compound & symmetry & method & net magnetization [Bohr magnetons per atom] \\
\hline
LaRhBi & F-43m & r2SCAN & 0.12 \\
LiInSiTe4 & I-4 & r²SCAN+rVV10 & 0.00 \\
Y$_{2}$Mn$_{3}$S$_{6}$ & C2/m & r2SCAN & 0.00 \\
PdReCl$_{6}$ & P$\bar{1}$ & r²SCAN+rVV10 & 0.00 \\
ReTeS & F$\bar{4}$3m & vdW-DF3-opt2 & 0.00 \\
Hg2MnTeO6 & R-3 & r²SCAN+U & 0.00 \\
YVO3 & Pnma & r²SCAN+rVV10 & 0.40 \\
Sr$_{2}$AgO$_{2}$I & R$\bar{3}$m & r²SCAN+rVV10 & 0.00 \\